polar Pca2₁ Hf₀.₅Zr₀.₅O₂ containing Zn on 6.25% of cation sites together with compensating O-site vacancies on 3.12% of O sites, no applied stress, random alloy modelled by one Hf₁₅Zr₁₅Zn₂O₆₂ SQS, single-domain, axis convention: 1 the longest axis, 3 parallel to P on the fluorite-referenced branch / DFT (PBEsol) (remark: not checked against measurements) / 33 component of the piezoelectric stress tensor e: -0.91 C/m² / 31 component of the piezoelectric stress tensor e: -0.93 C/m² / 32 component of the piezoelectric stress tensor e: -1.23 C/m² / 15 component of the piezoelectric stress tensor e: -0.01 C/m² / 24 component of the piezoelectric stress tensor e: 0.75 C/m²
wurtzite AlN doped with 8.33% La on the cation sites, (0001) film, biaxial strain ε = +3%, one Al₄₄La₄N₄₈ quasirandom cell, no domain walls / DFT (r2SCAN) (remark: not checked against measurements) / 33 component of the piezoelectric stress tensor e: 2.11 C/m² / 31 component of the piezoelectric stress tensor e: -0.40 C/m² / 15 component of the piezoelectric stress tensor e: -0.20 C/m² / effective e31 of a clamped film: -1.19 C/m²
Zn/Si co-substituted wurtzite AlN with cation-site fractions of 4.17% Zn and 4.17% Si, stress-free, Al₄₄Zn₂Si₂N₄₈ SQS supercell, one configuration, monodomain / r2SCAN+rVV10 (remark: not checked against measurements) / 33 component of the piezoelectric stress tensor e: 1.45 C/m² / 31 component of the piezoelectric stress tensor e: -0.58 C/m² / 15 component of the piezoelectric stress tensor e: -0.31 C/m² / effective e31 of a clamped film: -0.99 C/m²
Li/Hf co-substituted wurtzite GaN with cation-site fractions of 2.08% Li and 4.17% Hf, stress-free, Ga₄₅Hf₂LiN₄₈ SQS supercell, one configuration, monodomain / r2SCAN+rVV10 (remark: not checked against measurements) / 33 component of the piezoelectric stress tensor e: 0.93 C/m² / 31 component of the piezoelectric stress tensor e: -0.45 C/m² / 15 component of the piezoelectric stress tensor e: -0.30 C/m² / effective e31 of a clamped film: -0.72 C/m²